Sc$_3$Zr, (0001)-oriented film, thickness ~8 Å, Hf replacing the outermost Sc atoms
functional: WC
D(E) averaged from about 0.2 eV below to about 0.2 eV above E$_F$: 2.002 states/eV per atom